Simulation summary

Calculations on V2Pd2AgAu (C2, #5) with r2SCAN (remark: doubtful) yield a magnetic moment of 0.01 μB/atom.